DFT results

crystal & symmetry & functional & alloy formation enthalpy from the R$\bar{3}$m parent compounds Sb$_2$S$_3$ and Sb$_2$Se$_3$ [meV per atom] \\
\hline
Sb4SeS5 & Cm & PBE+D3(BJ) & -3.001 \\
ordered Sb$_2$Se$_{1.5}$S$_{1.5}$ & Cm, #8 & PBE+D3(BJ) & 5.507 \\